Calculations on gaseous Ta(OEt)5 (name: pentaethoxotantalum) with binary-encounter-Bethe (BEB) theory on G0W0 levels//ωB97X-D3(BJ) (remark: not checked against measurements) yield a peak total electron-impact ionization cross section of 43.9 Å² and an electron energy at the peak of the ionization cross section of 78 eV. With binary-encounter-Bethe (BEB) theory on Hartree-Fock orbitals with an ωB97M-V threshold, we obtain for gaseous BiF5 (name: bismuth pentafluoride) (remark: this method missed its lab check) a peak total electron-impact ionization cross section of 7.47 Å². With binary-encounter-Bethe (BEB) theory on G0W0 levels//ωB97X-D3(BJ), we obtain for gaseous Mo(NtBu)2(NH2) (name: amidobis(tert-butylimido)molybdenum) (remark: not checked against measurements) a peak total electron-impact ionization cross section of 37.2 Å² and an electron energy at the peak of the ionization cross section of 72 eV. With binary-encounter-Bethe (BEB) theory on G0W0 levels//ωB97X-D3(BJ), we obtain for gaseous WSF2 (name: difluorosulfidotungsten) (remark: not checked against measurements) a peak total electron-impact ionization cross section of 10.9 Å² and an electron energy at the peak of the ionization cross section of 78 eV. Calculations on gaseous OCH3 (name: methoxy radical) with binary-encounter-Bethe (BEB) theory on G0W0 levels//ωB97X-D3(BJ) (remark: this method missed its lab check) yield a peak total electron-impact ionization cross section of 4.60 Å². Calculations on gaseous Hf(OtBu)3 (name: tris(tert-butoxo)hafnium) with binary-encounter-Bethe (BEB) theory on G0W0 levels//ωB97X-D3(BJ) (remark: not checked against measurements) yield a peak total electron-impact ionization cross section of 45.9 Å² and an electron energy at the peak of the ionization cross section of 74 eV. Calculations on gaseous PbCl (name: lead monochloride) with binary-encounter-Bethe (BEB) theory on G0W0 levels//ωB97X-D3(BJ) (remark: this method missed its lab check; too low, as an outer core shell is left out) yield a peak total electron-impact ionization cross section of 8.81 Å². With binary-encounter-Bethe (BEB) theory on G0W0 levels//ωB97X-D3(BJ), we obtain for gaseous MoCl4(NEt2) (name: tetrachloro(diethylamido)molybdenum) (remark: not checked against measurements) a peak total electron-impact ionization cross section of 33.0 Å² and an electron energy at the peak of the ionization cross section of 70 eV. With binary-encounter-Bethe (BEB) theory on Hartree-Fock orbitals with an ωB97M-V threshold, we obtain for gaseous InOBr (name: bromooxoindium) (remark: this method missed its lab check) a peak total electron-impact ionization cross section of 9.59 Å². With binary-encounter-Bethe (BEB) theory on Hartree-Fock orbitals with an ωB97M-V threshold, we obtain for gaseous Si(NH2)(NMe2) (name: amido(dimethylamido)silicon) (remark: this method missed its lab check) a peak total electron-impact ionization cross section of 13.5 Å². Calculations on gaseous Si(NH2)(OMe)3 (name: aminotrimethoxysilane) with binary-encounter-Bethe (BEB) theory on G0W0 levels//ωB97X-D3(BJ) (remark: this method missed its lab check) yield a peak total electron-impact ionization cross section of 19.8 Å². Calculations on gaseous InCl3(NHMe2) (name: trichloro(dimethylamine)indium) with binary-encounter-Bethe (BEB) theory on G0W0 levels//ωB97X-D3(BJ) (remark: this method missed its lab check) yield a peak total electron-impact ionization cross section of 22.4 Å². Calculations on gaseous Sn(vinyl)4 (name: tetravinyltin) with binary-encounter-Bethe (BEB) theory on Hartree-Fock orbitals with an ωB97M-V threshold (remark: this method missed its lab check) yield a peak total electron-impact ionization cross section of 23.6 Å². Calculations on gaseous AlF(NH2)2 (name: diamidofluoroaluminium) with binary-encounter-Bethe (BEB) theory on Hartree-Fock orbitals with an ωB97M-V threshold (remark: this method missed its lab check) yield a peak total electron-impact ionization cross section of 8.32 Å². With binary-encounter-Bethe (BEB) theory on Hartree-Fock orbitals with an ωB97M-V threshold, we obtain for gaseous GaMe2 (name: dimethylgallium) (remark: this method missed its lab check) a peak total electron-impact ionization cross section of 9.51 Å². With binary-encounter-Bethe (BEB) theory on G0W0 levels//ωB97X-D3(BJ), we obtain for gaseous AlOBr (name: bromooxoaluminium) (remark: this method missed its lab check) a peak total electron-impact ionization cross section of 8.73 Å². With binary-encounter-Bethe (BEB) theory on G0W0 levels//ωB97X-D3(BJ), we obtain for gaseous SbOF3 (name: trifluorooxoantimony) (remark: this method missed its lab check) a peak total electron-impact ionization cross section of 8.15 Å². With binary-encounter-Bethe (BEB) theory on G0W0 levels//ωB97X-D3(BJ), we obtain for gaseous In(NCO)3 (name: tris(isocyanato)indium) (remark: this method missed its lab check) a peak total electron-impact ionization cross section of 17.1 Å². With binary-encounter-Bethe (BEB) theory on G0W0 levels//ωB97X-D3(BJ), we obtain for gaseous Ru(NMe2)2 (name: bis(dimethylamido)ruthenium) (remark: not checked against measurements) a peak total electron-impact ionization cross section of 26.1 Å² and an electron energy at the peak of the ionization cross section of 70 eV. Calculations on gaseous Mg(CF3)Cl (name: chloro(trifluoromethyl)magnesium) with binary-encounter-Bethe (BEB) theory on G0W0 levels//ωB97X-D3(BJ) (remark: this method missed its lab check) yield a peak total electron-impact ionization cross section of 10.8 Å². With binary-encounter-Bethe (BEB) theory on G0W0 levels//ωB97X-D3(BJ), we obtain for gaseous W(C2H4)(CO)4 (name: tetracarbonyl(ethylene)tungsten) (remark: not checked against measurements) a peak total electron-impact ionization cross section of 23.9 Å² and an electron energy at the peak of the ionization cross section of 80 eV. Calculations on gaseous BH2(AsH3) (name: (arsine)dihydridoboron) with binary-encounter-Bethe (BEB) theory on G0W0 levels//ωB97X-D3(BJ) (remark: this method missed its lab check) yield a peak total electron-impact ionization cross section of 8.83 Å². With binary-encounter-Bethe (BEB) theory on G0W0 levels//ωB97X-D3(BJ), we obtain for gaseous Ru(EtCp)Et(CO) (name: carbonyl(ethyl)(ethylcyclopentadienyl)ruthenium) (remark: not checked against measurements) a peak total electron-impact ionization cross section of 34.4 Å² and an electron energy at the peak of the ionization cross section of 73 eV. With binary-encounter-Bethe (BEB) theory on G0W0 levels//ωB97X-D3(BJ), we obtain for gaseous SiH2ClI (name: chloroiodosilane) (remark: this method missed its lab check) a peak total electron-impact ionization cross section of 12.7 Å².